Simulation summary

PBE0-D3(BJ) predicts that the gas-phase reaction VCl3(OEt) → VCl3 + OEt has a V-O internuclear distance to the outgoing ligand in the undissociated reactant of 1.707 angstrom, a total Mayer-Wiberg bond order to the leaving ligand of 1.17, a relaxed stretching force constant of the bond being broken of 457 N/m, a q$_{Bader}$(leaving ligand) in the reactant of -0.38 e and an electronic dissociation energy to unrelaxed fragments of 357 kJ mol⁻¹.